First-principles data

Q: What does r²SCAN+rVV10 give for V2Se3Te (space group P-6m2)?
A: The near-Fermi-level density of states (DOS, window half-width ≈ 0.4 eV) is 0.321 states/eV per atom, the spin polarization near the Fermi level is 7.92 % and the largest atomic spin magnetic moment is 1.188 Bohr magnetons.

Task: estimate the AM05 result for monoclinic ordered NbAs0.5P0.5 (space group Cm, no. 8) (+3% strain along [001], no Poisson relaxation).
Answer: near-Fermi-level density of states (DOS, window half-width ≈ 0.4 eV) 0.304 states/eV per atom